Simulation summary

formula  space group  case  theory  remark  ballistic electrical conductance for a chemical potential shift of -0.2 eV [G₀]  ballistic electrical conductance for a chemical potential shift of -0.1 eV [G₀]  ballistic electrical conductance for a chemical potential shift of +0.1 eV [G₀]  ballistic electrical conductance for a chemical potential shift of +0.2 eV [G₀]
RhAl (rhodium aluminide)  Pm$\bar{3}$m  suspended 1.52 nm diameter [110]-oriented nanowire, 58-atom Al$_{29}$Rh$_{29}$ repeat unit, axial transport at 300 K  RPBE on rescaled r²SCAN geometries  not checked against measurements; its moments gain little, and may vanish with more k-points; the k-mesh may miscount a channel  7.23  8.71  8.79  8.80